Simulation summary

Formula, Symmetry, Theory, Spin polarisation of current [%]
K₂UPuTe₄, P2/m, r²SCAN+rVV10, 100
PuVCl₆, C2/m, r²SCAN+U+rVV10, 100
CuMg7O8, P4/mmm, r2SCAN meta-GGA, -99
LiPuAs₂, Pm, r2SCAN meta-GGA, 1
Cu2TiV3(PO4)6, P1, r²SCAN+U, 100
RbBeCrTe₃, Cmcm, r²SCAN+rVV10, 83
Cs₂Ni₂RhS₄, Fmmm, r²SCAN+rVV10, -100
Ba₃AcMn₂O₈, Amm2, r²SCAN+U, 100